Computed values

K2CuAuC4 (potassium copper gold carbide) (space group P4/mmm), in the Rb2CuAuC4 lattice by DSH → computed direct gap Eg,dir 4.421 eV
C4H12F4O2Se2Sn2 (space group P-1), at 1 GPa by PBEsol+D3(BJ) → computed direct gap Eg,dir 3.826 eV
CuInGeS4 (space group I-4) by WC → computed direct gap Eg,dir 1.150 eV
bismuth disulfide (BiS2) (space group C2/m), ε_[001] = -1.6%, uniaxial by HSE06+D3(BJ) → computed direct gap Eg,dir 1.902 eV